Simulation summary

compound, symmetry, system, theory, remark, principal ¹⁷O hyperfine value (smallest in size) [MHz], principal ¹⁷O hyperfine value (middle in size) [MHz], principal ¹⁷O hyperfine value (largest in size) [MHz], core-polarization part of the isotropic ¹⁷O hyperfine coupling [MHz]
α-aluminium oxide, -, "Ir substitutional on Al, charge +1, spin 1/2, about C3 symmetry, nucleus: O with 3 Al at 1.88 to 2.07 Å and 1 Ir at 1.99 Å, 1.99 Å from the atom with the most spin, mean of 3 alike", HSE, -, 2.41, 3.87, -14.7, 3.45
B1 magnesia, -, "Ti substitutional on Mg complexed with the Mg vacancy, charge -2, spin 1, about C2v symmetry, nucleus: O with 6 Mg at 2.07 to 2.18 Å, 4.7 Å from the atom with the most spin, mean of 4 alike", HSE, -, -0.19, -0.20, -0.57, 0.02
A-type lanthanum(III) oxide, -, "Zn substitutional on La, charge -2, spin 1/2, about Cs symmetry, nucleus: O with 5 La at 2.38 to 2.90 Å, 3.13 Å from the atom with the most spin, mean of 3 alike", HSE, this charge is never the stable one, -18.6, -18.7, -29.9, 2.81
monoclinic HfO2, P21/c, "Ca on Hf's site next to S on O's site, charge -1, spin 1/2, on the O site with 3 Hf at a mean 2.08 Å, about C1 symmetry, nucleus: O with 3 Hf at 2.05 to 2.25 Å and 1 S at 2.35 Å, 2.35 Å from the atom with the most spin", HSE, this charge is never the stable one, -11.0, -11.8, -147, 38.7
β-Ga2O3, C2/m, "Ca on Ga's site next to Cl on O's site, charge +2, spin 1, on the Ga site with 4 O at a mean 1.84 Å and the O site with 3 Ga at a mean 1.91 Å, about C1 symmetry, nucleus: O with 3 Ga at 1.89 to 2.04 Å, 5.38 Å from the atom with the most spin", HSE, -, 17.4, 17.7, -116, 38.5
ordered Hf0.5Zr0.5O2, Pc, "La substitutional on Zr complexed with an Y substitutional on Zr, polar orthorhombic phase, Hf and Zr in alternate (001) planes, charge -1, spin 1/2, about C1 symmetry, nucleus: O with 1 O at 2.12 Å, 2 Hf at 2.18 to 2.26 Å, 1 Zr at 2.21 Å and 1 Y at 2.38 Å, 2.12 Å from the atom with the most spin", HSE, this charge is never the stable one, -10.9, -11.0, -195, 52.3
B4 zinc(II) oxide, -, "Ag substitutional on Zn complexed with a Mg substitutional on Zn, charge 0, spin 1/2, about C1 symmetry, nucleus: O with 1 Mg at 1.92 Å, 2 Zn at 1.97 to 1.99 Å and 1 Ag at 2.09 Å, 2.09 Å from the atom with the most spin", HSE, -, 3.15, 3.81, -69.0, 20.2
ZrSiO4, I41/amd, "N on O's site, charge +3, spin 1, about C1 symmetry, nucleus: O with 1 Si at 1.63 Å and 2 Zr at 2.17 to 2.23 Å, 2.95 Å from the atom with the most spin", HSE, "this charge is never the stable one; a lower, rearranged state exists", -0.50, -0.60, -4.78, 0.93
monoclinic zirconium oxide, -, "Ir substitutional on Zr, charge +2, spin 3/2, about C1 symmetry, nucleus: O with 1 Ir at 1.87 Å and 2 Zr at 2.18 to 2.25 Å, 1.87 Å from the atom with the most spin", HSE, -, 7.66, -13.2, -19.8, 12.3
hafnium orthosilicate, I41/amd, "La substitutional on Hf complexed with a Ti substitutional on Hf, charge +1, spin 1, about C1 symmetry, nucleus: O with 1 Si at 1.66 Å and 2 Hf at 2.20 to 2.29 Å, 8.21 Å from the atom with the most spin", HSE, -, 2.04, 2.77, -86.6, 25.1
cubic Y2O3, Ia-3, "Hf on Y's site next to a vacancy of Y, charge -1, spin 1/2, on the Y site with 6 O at a mean 2.28 Å and the Y site with 6 O at a mean 2.28 Å, about C1 symmetry, nucleus: O with 3 Y at 2.14 to 2.21 Å, 3.18 Å from the atom with the most spin", HSE, this charge is never the stable one, 0.55, 0.78, -11.4, 3.36
bixbyite In2O3, Ia-3, "Mo on In's site next to interstitial F, charge 0, spin 1, on the In site with 6 O at a mean 2.19 Å, about C1 symmetry, nucleus: O with 1 Mo at 1.96 Å and 2 In at 2.10 to 2.17 Å, 1.96 Å from the atom with the most spin", HSE, -, 1.50, 2.69, -6.33, 0.77
rutile TiO2, P42/mnm, "Ru on Ti's site, charge +2, spin 1, about C2 symmetry, nucleus: O with 3 Ti at 1.93 to 1.99 Å, 3.98 Å from the atom with the most spin, mean of 2 alike", HSE, -, -0.02, -0.06, -1.68, 0.33
indium gallium zinc oxide, P2/m, "Tc substitutional on Ga, Ga and Zn ordered in rows, charge 0, spin 2, about Cs symmetry, nucleus: O with 1 Ga at 1.84 Å, 1 Zn at 1.99 Å and 1 Tc at 2.03 Å, 2.03 Å from the atom with the most spin, mean of 2 alike", HSE, -, -6.99, -9.99, -10.7, 3.17
tetragonal strontium titanium oxide, -, "Pd substitutional on Ti, charge -1, spin 1/2, about C1 symmetry, nucleus: O with 1 Ti at 1.89 Å, 1 Pd at 2.00 Å and 4 Sr at 2.63 to 2.89 Å, 2.0 Å from the atom with the most spin", HSE, some of the distortion may be the host's own, -13.8, -13.9, -22.0, 1.57
alpha-quartz silicon dioxide, P3221, "P substitutional on Si complexed with a Zr substitutional on Si, charge 0, spin 1/2, about C1 symmetry, nucleus: O with 1 Si at 1.63 Å and 1 P at 1.64 Å, 1.64 Å from the atom with the most spin", HSE, this charge is never the stable one, -140, -141, -207, 15.3
rutile GeO2, P42/mnm, "Ga on Ge's site next to Ga on Ge's site, charge 0, spin 1, about Cs symmetry, nucleus: O with 3 Ge at 1.89 to 1.90 Å, 4.9 Å from the atom with the most spin, mean of 2 alike", HSE, -, 0.54, 0.83, -8.02, 2.27